First-principles data

With PET-MAD-S 1.6 (machine-learned potential), we obtain for NbTe2 (space group Pa-3) (remark: doubtful: it includes the strain energy of another functional's geometry) an energy relative to the C2/m phase of 354.3 meV per atom.
With rVV10, we obtain for Co3FeNi3 (space group #176) (remark: doubtful: it includes the strain energy of another functional's geometry) an E_form of -0.01 eV atom⁻¹.
With DFT (PBEsol), we obtain for Al6AsSb5 (space group #8) a reciprocal of the direction-averaged inverse hole effective mass of 0.180 m0.
Calculations on Nb2Se5 (space group Pmma) with MACE-MPA-0 (machine-learned potential) yield a lowest zone-centre optic mode frequency (negative when imaginary) of -52.99 cm^-1.
Calculations on Co3Ni (space group #194) (uniaxial [1-100] strain of -2.4%, laterally clamped) with DFT (PBEsol) yield a mean NN distance of 2.399 Å, a smallest first-neighbour distance of nickel of 2.406 Å and a longest Ni–X distance (X = first-shell neighbor) of 2.452 Å.
Calculations on C11H12FIN4O3 (space group #1) with optB86b-vdW yield a reciprocal of the direction-averaged inverse hole effective mass of 2.459 m0.
With r2SCAN+D3(BJ), we obtain for C20H14N4 (space group #2) (P = 3 GPa) a length of lattice vector a of 5.418 Å, a b-axis length of 7.469 Å, a c lattice constant of 8.190 Å, a D_calc of 1.642 g/cm3 and a mean NN distance of 1.155 Å.
Calculations on Bi4La5Sb (space group #87) with MACE-MPA-0 (machine-learned potential) yield a lowest zone-centre optic mode frequency (negative when imaginary) of 52.33 cm^-1.